First-principles data

1. LaIrIn$_{4}$ (Cmcm): r2SCAN+rVV10 intermediate-to-maximum principal plasma frequency ratio 0.79, flat-surface solar absorptance 38 %, visible light transmittance of a film 200 nm thick 0.00 %, negative of the ratio of the real to the imaginary part of the permittivity at 555 nm 0.15, reflectance R at λ = 555 nm 55 %, difference in %R between polarizations (λ = 555 nm) 3 points